DFT results

1. RuAl [Pm-3m], V migration by the vacancy mechanism, on Al's site, paired with a vacancy of Al, rich limits set by the pure elements or spontaneous vacancies, ignoring other compounds: r²SCAN (remark: this method missed its lab check; a lower, disordered structure isn't counted; a lower path may be missing; the vacancy wasn't relaxed in its final electronic state; diffusion in real samples may be far faster) Ru-rich activation energy for diffusion via equilibrium vacancies 6.07 eV, Al-rich activation energy for diffusion via equilibrium vacancies 7.49 eV